When the band of the bend of GeH bonded to Ge and two Si (2 modes per cell) at the reacting site before the step Si-H* + Hf(NEtMe)4 → Si-Hf(NEtMe)3* + HNEtMe on H-saturated Si0.5Ge0.5(100)-(2×1) with one H per dimerized surface atom (1.2 nm² cell) is calculated with DFT-PBEsol (remark: one random arrangement of the alloy), the harmonic vibrational frequency (intensity-weighted average) is 536 cm-1.

We ran rev-vdW-DF2//r²SCAN+rVV10 on the reaction O-H* + O-Ti(OiPr)3* → (O)2Ti(OiPr)2* + iPrOH (later ligand exchange; following O-H* + Ti(OiPr)4 → O-Ti(OiPr)3* + iPrOH; the grafted Ti is bonded to two O of the surface) on monoclinic HfO2(-111) ALD starting surface with 2.3 terminal hydroxyls and 2.3 bridging hydroxyls (OH) per nm² (1.31 nm² cell) (remark: r2SCAN+rVV10 missed its lab check on barriers; a higher saddle may lie on the way; a lower path may exist) and found that its Ea is 1.43 eV, its Eb,rev referenced to the adsorbed products is 0.01 eV and its energetic span of the reaction path, desorption included (largest rise from any state to a later one) is 2.69 eV.

When a Si dangling bond (backed by three Si, a centre of the Pb family) near the interface of SiO2 on Si0.75Ge0.25(110) pseudomorphic to Si (0.7 Å into the Si0.75Ge0.25 from interface 2, total charge 0, reaction: Si• + H2 → Si-H + H) is calculated with DFT-HSE06 (remark: one path at one site in one model; this method missed its lab check), the reaction energy from isolated reactants to isolated products is 1.18 eV.

We ran HSE06-D3(BJ)//r²SCAN+rVV10 on the reaction O-H* + Co(MeCp)2 → O-Co(MeCp)* + MeCpH (first ligand exchange) on SiO2(101) surface (α-cristobalite) bearing 4.9 OH/nm² as single silanols (1.63 nm² cell) (remark: not checked against measurements) and found that its adsorption energy before reaction (negative if bound) is -0.90 eV and its product-complex energy relative to the separated reactants (products adsorbed, not yet desorbed) is 0.45 eV.